First-principles data

trigonal Pt$_{2}$HfS$_{5}$Se [P3m1] by DFT-LDA (remark: doubtful: it includes the strain energy of another functional's geometry) -> E$_{f}$ -0.85 eV/atom
hexagonal AlRbPH [P6$_{3}$mc] by DFT (r2SCAN) -> E$_{f}$ -0.60 eV/atom
cubic ScSrBa$_{2}$ [F-43m] by MACE-MPA-0 (machine-learned potential) -> E$_{f}$ 0.30 eV/atom
tetragonal GaMnIr$_{2}$ [P4/mmm] by mBEEF -> E$_{f}$ -0.42 eV/atom
trigonal CdPb$_{2}$STe$_{2}$ [P-3m1] by hybrid DFT (HSE06) (remark: doubtful: it includes the strain energy of another functional's geometry) -> E$_{f}$ -0.46 eV/atom
monoclinic Al$_{5}$GaSb$_{5}$As [Cm] by PET-OMAD-S (machine-learned potential) -> E$_{f}$ -0.15 eV/atom
orthorhombic MoZrHf$_{2}$N$_{4}$ [Pmmm] by DFT (PBEsol) -> E$_{f}$ -1.50 eV/atom
monoclinic Y$_{4}$S$_{2}$TeSeH$_{4}$ [C2/m] by DFT (PBEsol) -> E$_{f}$ -1.48 eV/atom
rhombohedral Al$_{6}$CuAgBa$_{2}$ [R-3m] by r²SCAN+rVV10+SOC -> E$_{f}$ -0.16 eV/atom
cubic Zr$_{3}$Ru$_{4}$Ge [Im-3m] by DFT (r2SCAN) -> E$_{f}$ -0.67 eV/atom
cubic PbCl$_{3}$ [Fm-3m] by vdW-DF -> E$_{f}$ -0.90 eV/atom
Tl3In5S4 [P3m1] by DFT-LDA (remark: doubtful: it includes the strain energy of another functional's geometry) -> E$_{f}$ -0.31 eV/atom
monoclinic PbSnS$_{2}$ [Pm] by mBEEF (remark: doubtful: it includes the strain energy of another functional's geometry) -> E$_{f}$ -0.45 eV/atom
trigonal YSc$_{5}$O$_{9}$ [P3m1] by DFT (PBEsol) -> E$_{f}$ -3.52 eV/atom
PdAlO2 [R-3m] by RPA@r²SCAN -> E$_{f}$ -2.25 eV/atom
tetragonal BaK$_{2}$S$_{2}$ [I4/mmm] by WC -> E$_{f}$ -1.20 eV/atom
tetragonal Zn$_{2}$AuMgSe$_{4}$ [I-42m] by PET-OMAD-S (machine-learned potential) -> E$_{f}$ -0.53 eV/atom
tetragonal PtZrBa [P4/nmm] by DFT (r2SCAN) -> E$_{f}$ -0.76 eV/atom
rhombohedral CuBa$_{2}$O$_{2}$Cl [R-3m] by DFT (r2SCAN) (remark: doubtful: it includes the strain energy of another functional's geometry) -> E$_{f}$ -2.37 eV/atom
Hg4SeS3 [Amm2] by r²SCAN+D3(BJ)-ATM -> E$_{f}$ -0.22 eV/atom
MgBe2Sb2 [P-3m1] by DFT (r2SCAN) -> E$_{f}$ -0.03 eV/atom
AgHg2GaSe4 [I-42m] by AM05 (remark: doubtful: it includes the strain energy of another functional's geometry) -> E$_{f}$ -0.32 eV/atom
rhombohedral Pt$_{3}$B$_{2}$ [R-3c] by vdW-DF-C09 -> E$_{f}$ -0.23 eV/atom
HfTaAl4 [F-43m] by PET-MAD-S 1.6 (machine-learned potential) -> E$_{f}$ -0.40 eV/atom
orthorhombic ordered SrRu$_{2}$SiAs$_{0.5}$P$_{0.5}$ [Amm2] by LAK -> E$_{f}$ -0.80 eV/atom
tetragonal ordered Ca$_{4}$Sn$_{0.5}$Ge$_{0.5}$P [I4/mmm] by DFT-LDA -> E$_{f}$ -0.80 eV/atom
V2Ga3 [C2/m] by hybrid DFT (HSE06) -> E$_{f}$ -0.23 eV/atom
Ca4AsBiO [I4mm] by vdW-DF -> E$_{f}$ -1.81 eV/atom
tetragonal Lu$_{4}$CNO$_{2}$ [I4/mmm] by hybrid DFT (HSE06) (remark: doubtful: it includes the strain energy of another functional's geometry) -> E$_{f}$ -2.14 eV/atom
trigonal Zn$_{7}$CaS$_{5}$Se$_{3}$ [P3m1] by r²SCAN+rVV10 -> E$_{f}$ -1.03 eV/atom
tetragonal AlZnPdRh [P4mm] by PET-OMat-S (machine-learned potential) -> E$_{f}$ -0.78 eV/atom
NiPS [P3m1] by RPA@r²SCAN -> E$_{f}$ -0.13 eV/atom